Calculated properties

GGA-PBE run on monoclinic Ta6C5Si (C2/m) finished: minimum interatomic distance = 2.179 angstrom
PET-MAD-S 1.6 (machine-learned potential) run on monoclinic scandium aluminum indium nitride (Sc3AlInN5) (Cm) finished: bulk elastic modulus = 203 GPa